In1 Sb6 Sc3 Y2 (Cm) | r²SCAN (remark: doubtful: it includes the strain energy of another functional's geometry) | formation energy: -0.96 eV/atom
Cd1 N2 Si1 (R3m) | GGA-PBE | average volume per atom: 12.5 A^3/atom
Cl2 Mo1 P2 Re1 (Cm) | GGA-PBE (remark: doubtful: it includes the strain energy of another functional's geometry) | formation energy: -0.12 eV/atom
Ca2 H4 Ni1 (Cmmm) | r²SCAN | average volume per atom: 12.3 A^3/atom
SnGe5N8 (Pm) | GGA-PBEsol | average volume per atom: 13.0 A^3/atom
Ge1 Hf1 O8 Si2 (I-4m2) | LDA | conduction-band effective mass: 0.36 mₑ
SnSiO4 (I-4), on the lattice of GeSiO4 | GGA-PBEsol | elastic constant C33: 30.36 GPa | elastic constant C44: 8.73 GPa | Poisson's ratio νH in the Hill approximation: 0.380 | vL (polycrystal): 3.099 km/s | polycrystalline shear wave velocity: 1.364 km/s | θD^el: 184.0 K
Al2 La1 O6 Y1 (P-3m1) | SevenNet-l3i5 (machine-learned potential) | VRH shear modulus G: 53.74 GPa | E_Hill: 144.5 GPa | elastic constant C11: 180.8 GPa | elastic constant C12: 124.6 GPa | elastic constant C13: 140.4 GPa | elastic constant C33: 258.4 GPa
B3N2P (Imm2), +1.6% uniaxial strain along [100] | GFN1-xTB (tight binding) | calculated band-gap energy: 3.44 eV
Hf2 O8 Ti1 Zr1 (C222), ε_biax = +1% in the (001) plane | GGA-PBEsol | average volume per atom: 13.4 A^3/atom
K5SnAs3 (P21/c), +1% biaxial strain in the (001) plane | HSE06@PBE | calculated band-gap energy: 1.24 eV
MgCd2ZnS4 (P3m1) | HSE06@PBE | calculated band-gap energy: 2.45 eV